Q: What does RPBE give for C bound to a monovacancy in Co [Fm-3m] (ferromagnetic phase, 5 Co in the first coordination shell of C)?
A: The vibrational energy ħω of C in the fixed host (lowest of three modes) is 47 meV, the vibrational energy ħω of C in the fixed host (middle of three modes) is 79 meV and the vibrational energy ħω of C in the fixed host (highest of three modes) is 79 meV.

Task: estimate the r2SCAN meta-GGA result for C bound to a monovacancy in Mo [Im-3m] (C at a site neighboring 5 Mo).
Answer: vibrational energy ħω of C in the fixed host (lowest of three modes) 60 meV, vibrational energy ħω of C in the fixed host (middle of three modes) 71 meV and vibrational energy ħω of C in the fixed host (highest of three modes) 71 meV

Task: estimate the r2SCAN meta-GGA result for C bound to the Si vacancy in RuSi [Pm-3m] (C coordinated by 1 Si and 4 Ru).
Answer: vibrational energy ħω of C in the fixed host (lowest of three modes) 77 meV, vibrational energy ħω of C in the fixed host (middle of three modes) 77 meV and vibrational energy ħω of C in the fixed host (highest of three modes) 77 meV

Q: What does r2SCAN meta-GGA give for C trapped at a vacancy of Ti in Ti2N [P42/mnm] (C next to 6 Ti and 1 N)?
A: The vibrational energy ħω of C in the fixed host (lowest of three modes) is 54 meV, the vibrational energy ħω of C in the fixed host (middle of three modes) is 75 meV and the vibrational energy ħω of C in the fixed host (highest of three modes) is 98 meV.

Task: estimate the r2SCAN meta-GGA result for interstitial C in CoSi [P213] (most stable site, C next to 2 Si and 3 Co).
Answer: vibrational energy ħω of C in the fixed host (lowest of three modes) 66 meV, vibrational energy ħω of C in the fixed host (middle of three modes) 81 meV and vibrational energy ħω of C in the fixed host (highest of three modes) 122 meV

Q: What does r2SCAN meta-GGA give for C bound to a monovacancy in Ru [P63/mmc] (C at a site neighboring 5 Ru)?
A: The vibrational energy ħω of C in the fixed host (lowest of three modes) is 40 meV, the vibrational energy ħω of C in the fixed host (middle of three modes) is 77 meV and the vibrational energy ħω of C in the fixed host (highest of three modes) is 82 meV.

Q: What does r2SCAN meta-GGA give for C bound to the Al vacancy in AlCo [Pm-3m] (C coordinated by 4 Co and 1 Al) (remark: run without spin, though r2SCAN would give the crystal moments)?
A: The vibrational energy ħω of C in the fixed host (lowest of three modes) is 61 meV, the vibrational energy ħω of C in the fixed host (middle of three modes) is 69 meV and the vibrational energy ħω of C in the fixed host (highest of three modes) is 69 meV.

Q: What does r2SCAN meta-GGA give for carbon hopping between interstitial positions in Al3Ti [I4/mmm] (highest saddle point for diffusion in the (001) plane, C coordinated by 4 Al and 2 Ti)?
A: The vibrational energy ħω of C in the fixed host (lower of two modes across the path) is 33 meV and the vibrational energy ħω of C in the fixed host (higher of two modes across the path) is 104 meV.